DFT results

* TiZrHf2O8 in Cmm2, #35, uniaxial [100] strain of -3%: MS2 (remark: doubtful) me* 1.57 m₀